DFT results

Within r2SCAN, BaNbF6 (R-3m) is found to have a density of 2.99 g/cm³, an energy above competing phases of 94 meV/atom and a cohesive energy of 5.33 eV/atom.
Within the study of adsorption in HSE06 (starting from r2SCAN's structures), the NbMoBC (010) surface (Cmcm, no. 63) is found to have an adsorption energy of H by HSE06 of 0.09 eV.
W3PoTe12O48 (P-1) was studied in r2SCANh, where its net magnetic moment equals 0.00 μB per atom.
CaTaO2N (P212121) was studied in HSE06+D3, where its formation energy equals -2.56 eV per atom.